the gas-phase ligand exchange Pt(CH3)2(cod) + TiCl4 → Pt(CH3)(cod)Cl + Ti(CH3)Cl3, cod: 1,5-cyclooctadiene | ωB97X-D3(BJ) | distance between the Pt and C atoms of the reacting bond in the first reactant: 2.06 Å | Mayer's bond order for the reacting platinum-carbon bond in the first-listed reactant: 0.93 | Hirshfeld charge of Pt in the first reactant: 0.36 e | length of the reacting Ti–Cl bond in the second reactant: 2.16 Å | Ti–Cl Mayer bond order in the second reactant (reacting bond): 1.20 | Hirshfeld (stockholder) charge of titanium in the second reactant: 0.42 e